{"formula": "ordered ZrSe1.5Te0.5", "sg": "#12", "case": "two-dimensional crystal, 2 layers", "xc": "HSE06+D3", "mean nearest-neighbor separation [Å]": 2.706, "thickness between the outermost atoms [Å]": 10.29, "mean interlayer spacing ⟨d⟩ [Å]": 6.561}
{"formula": "Al4Cu3Ag2Ti(010) slab", "sg": "#8", "case": "6.2 Å film", "xc": "DFT (r2SCAN)", "mean nearest-neighbor separation [Å]": 2.527, "z_max − z_min of the slab's atomic positions [Å]": 4.769, "smallest interatomic separation [Å]": 2.397}
{"formula": "Ni6Fe(100) slab", "sg": "#139", "case": "3.7 Å film", "xc": "DFT (r2SCAN)", "mean nearest-neighbor separation [Å]": 2.336, "z_max − z_min of the slab's atomic positions [Å]": 2.309, "smallest interatomic separation [Å]": 2.274}
{"formula": "Ag3W5(100) slab", "sg": "#71", "case": "8.3 Å film", "xc": "DFT (r2SCAN)", "mean nearest-neighbor separation [Å]": 2.604, "z_max − z_min of the slab's atomic positions [Å]": 7.137, "smallest interatomic separation [Å]": 2.480}
{"formula": "CoTeMoO6", "sg": "#18", "case": "two-dimensional crystal, 2 layers", "xc": "r²SCAN+rVV10", "remark": "not the ground state", "mean nearest-neighbor separation [Å]": 1.848, "thickness between the outermost atoms [Å]": 16.24, "mean interlayer spacing ⟨d⟩ [Å]": 8.765}
{"formula": "ordered Mg0.5Cd0.5Te(010) slab", "sg": "#12", "case": "8.4 Å film", "xc": "DFT (r2SCAN)", "mean nearest-neighbor separation [Å]": 2.792, "z_max − z_min of the slab's atomic positions [Å]": 7.149, "smallest interatomic separation [Å]": 2.737}
{"formula": "InSbSe", "sg": "Pm", "case": "sheet, 1 layer", "xc": "HSE06+D3", "mean nearest-neighbor separation [Å]": 2.695, "thickness between the outermost atoms [Å]": 4.226, "a-axis lattice constant [Å]": 4.065, "b lattice parameter [Å]": 6.855}
{"formula": "PtVSe4", "sg": "#12", "case": "two-dimensional crystal, 2 layers", "xc": "r²SCAN+D3(BJ)", "mean nearest-neighbor separation [Å]": 2.451, "thickness between the outermost atoms [Å]": 9.339, "mean interlayer spacing ⟨d⟩ [Å]": 6.028}